Computed values

| Formula | Symmetry | System | Theory | Remark | Result |
|---|---|---|---|---|---|
| Cd₃ZnSTe₃ | #38 | - | DFT (PBEsol) | - | bulk modulus B_0 45 GPa |
| CuTiGe | #139 | - | SevenNet-0 (machine-learned potential) | - | E_f -0.44 eV per atom |
| IrPb | Cmcm | - | r2SCAN meta-GGA | - | mean density of states in a window of roughly ±0.4 eV centred on E_F 0.547 states/eV per atom |
| Ga4AlP3As2 | R3m | (11-20) surface, 7.8 Å film | optB88-vdW | doubtful: it includes the strain energy of another functional's geometry | surface formation energy 0.85 J/m2 |